DFT results

transition-state theory on optB88-vdW//r2SCAN+rVV10 run on clean W(110), reaction Hf(NMe2)4 → C8H23HfN4* + H* (by C-H scission; Hf(NMe2)4 = tetrakis(dimethylamido)hafnium) at a full inhibitor layer of (diethylamino)trimethylsilane (bound by SiMe3(NEt2) → SiC7H18N* + ½ H2; 2.0 per nm²), 1.48 nm² slab cell, gas phase at 10 Pa (remark: not checked against measurements; an unconfirmed saddle; assumes that the H is carried off; its electronic state is in doubt; the inhibitors move aside, over an unknown barrier; with estimated vibrations) finished: log10 of the site-normalised net rate (s⁻¹) at 150 °C, parallel reactions not considered = -10.6, log10 of the site-normalised net rate (s⁻¹) at 250 °C, parallel reactions not considered = -9.9, log10 of the site-normalised net rate (s⁻¹) at 350 °C, parallel reactions not considered = -9.4
transition-state theory on r2SCAN+rVV10 run on clean Ru(0001), reaction HfCp(NMe2)3 → Hf(C5H5)(NMe2)2* + NMe2* (HfCp(NMe2)3 = (cyclopentadienyl)tris(dimethylamido)hafnium) at a full inhibitor layer of pyridine (bound by pyridine → pyridine*; 2.5 per nm²), 1.57 nm² slab cell, gas phase at 10 Pa (remark: not checked against measurements; the inhibitors move aside, over an unknown barrier; the product can fall back, so it assumes a further step that takes 1 s; with estimated vibrations) finished: log10 of the site-normalised net rate (s⁻¹) at 150 °C, parallel reactions not considered = -17.4, log10 of the site-normalised net rate (s⁻¹) at 250 °C, parallel reactions not considered = -18.0, log10 of the site-normalised net rate (s⁻¹) at 350 °C, parallel reactions not considered = -18.4
transition-state theory on r2SCAN+rVV10 run on amorphous SiO₂ with 4.1 OH/nm², reaction O-H* + MoOF4 → O-MoOF3* + HF at a full inhibitor layer of (dimethylamino)trimethylsilane (bound by SiMe3(NMe2) + H* → SiC3H9* + C2H7N; 2.8 per nm²), 1.45 nm² slab cell, gas phase at 10 Pa (remark: not checked against measurements; an unconfirmed saddle; one patch of a glass that a learned potential made; the slab has a lower form; with estimated vibrations) finished: log10 of the site-normalised net rate (s⁻¹) at 250 °C, parallel reactions not considered = -9.6, log10 of the site-normalised net rate (s⁻¹) at 400 °C, parallel reactions not considered = -7.8, log10 of the site-normalised net rate (s⁻¹) at 550 °C, parallel reactions not considered = -6.6
transition-state theory on HSE06-D3(BJ)//r2SCAN+rVV10 run on amorphous Si3N4 with 4.3 NH2 and 4.3 NH per nm², reaction MoOF4 → MoOF3* + F* at a full inhibitor layer of acetylacetone (enol) (bound by Hacac + NH2* → C5H7O2* + NH3; 3.4 per nm²), less one molecule per cell,, 1.16 nm² cell, gas at 10 Pa (remark: not checked against measurements; an unconfirmed saddle; its edge-sharing tetrahedra may be unusually reactive; one patch of a glass that a learned potential made; other bonds change too; the slab has a lower form; with estimated vibrations) finished: log10 of the site-normalised net rate (s⁻¹) at 250 °C, parallel reactions not considered = -12.1, log10 of the site-normalised net rate (s⁻¹) at 400 °C, parallel reactions not considered = -9.9, log10 of the site-normalised net rate (s⁻¹) at 550 °C, parallel reactions not considered = -8.5
transition-state theory on ωB97M-V//r2SCAN+rVV10 run on amorphous HfO₂ with 6.7 OH/nm², reaction O-H* + hexyne → O-(hexyne·H)* (hexyne = 3-hexyne), 1.19 nm² slab cell, gas phase at 10 Pa (remark: r2SCAN+rVV10 missed its lab check on sticking probabilities; a lower path may exist; one patch of a glass that a learned potential made) finished: log10 of the site-normalised net rate (s⁻¹) at 150 °C, parallel reactions not considered = -13.7, log10 of the site-normalised net rate (s⁻¹) at 250 °C, parallel reactions not considered = -11.4, log10 of the site-normalised net rate (s⁻¹) at 350 °C, parallel reactions not considered = -9.9, log10 of the site-normalised net rate (s⁻¹) at 450 °C, parallel reactions not considered = -8.8
transition-state theory on ωB97M-V//r2SCAN+rVV10 run on amorphous Al₂O₃ with 7.2 OH/nm², reaction PH3 → PH2* + H*, 1.11 nm² slab cell, gas phase at 10 Pa (remark: r2SCAN+rVV10 missed its lab check on sticking probabilities; includes a surface proton's move; one patch of a glass that a learned potential made; the product can fall back, so it assumes a further step that takes 1 s; the slab has a lower form; with estimated vibrations) finished: log10 of the site-normalised net rate (s⁻¹) at 150 °C, parallel reactions not considered = -27.2, log10 of the site-normalised net rate (s⁻¹) at 250 °C, parallel reactions not considered = -24.1, log10 of the site-normalised net rate (s⁻¹) at 350 °C, parallel reactions not considered = -21.9, log10 of the site-normalised net rate (s⁻¹) at 450 °C, parallel reactions not considered = -20.3
transition-state theory on rev-vdW-DF2//r2SCAN+rVV10 run on TiN(100) (clean surface), reaction [C5H4N]* + Ru(EtCp)(dmpd) → dmpd* + [C5H4N]Ru(EtCp)* (Ru(EtCp)(dmpd) = (2,4-dimethylpentadienyl)(ethylcyclopentadienyl)ruthenium) at a full inhibitor layer of pyridine (bound by pyridine → C5H4N* + ½ H2; 4.5 per nm²), 1.78 nm² slab cell, gas phase at 10 Pa (remark: not checked against measurements; from a constrained structure, not a true saddle; the final products' energy is unknown; with estimated vibrations) finished: log10 of the site-normalised net rate (s⁻¹) at 150 °C, parallel reactions not considered = -84.8, log10 of the site-normalised net rate (s⁻¹) at 250 °C, parallel reactions not considered = -68.9, log10 of the site-normalised net rate (s⁻¹) at 350 °C, parallel reactions not considered = -58.1